Task: estimate the ωB97M-V/SMD//B3LYP-D4 result for acidic Ge–Si hydrolysis (cluster: Ge(SiH$_3$)(OH)$_2$-SiH$_3$, model for: SiGe, etchant: aq. H$_3$O⁺) (explicit solvation by 3 extra waters, 1 molar etchant, direct channel, not via an adduct) (remark: this method missed its lab check; probably too high, as the hydronium must stay beside the bond; ωB97M-V's barriers for Ge and SiGe are far above those from measured etch rates).
Answer: gas-phase electronic part of the Gibbs energy barrier at 25 °C 159.7 kJ/mol, continuum solvation part of the Gibbs energy barrier at 25 °C -31.5 kJ/mol, zero-point part of the Gibbs energy barrier at 25 °C 4.4 kJ/mol, thermal enthalpy part of the Gibbs energy barrier at 25 °C -7.1 kJ/mol and entropic (-TΔS) part of the Gibbs energy barrier at 25 °C 68.1 kJ/mol